Q: What does HSE06 ΔSCF on r²SCAN+rVV10 geometries give for a C atom (in C3H6O2; bonded to 3 H and C) of reacted EtCOOH (turned into C4H9O2 (with CH3 from the slab, on Si)) on amorphous SiO2 terminated with 2.1 OSiMe3 and 2.1 OH per nm² (surface coverage 0.69 nm⁻²) (remark: its lab check passed, but had no case like this; one small patch, and a learned potential made the glass; the surface is metastable, as it has a lower form; other products may be lower)?
A: The C 1s BE (vs. E_vac of the adsorbate-free surface, one-point calibration to experiment) is 289.73 eV.